r²SCAN+rVV10 predicts that a F dopant on an O site (FO) (site 2 of 3) in epsilon-MoO3 (dopant: F, 4.17%) has an a of 3.736 Å, a cell parameter along the b axis of 3.760 Å, a lattice parameter c of 7.277 Å, a mean dopant–neighbour distance over the 2 closest atoms of 2.042 Å and an atomic volume change ΔΩ/Ω0 of -0.270 %.
DFT (PBEsol) gives the (001) surface plane of ZnP2 (zinc phosphide) (space group P41212) (18.4-Å-thick slab) an electron affinity (EA) of 3.64 eV.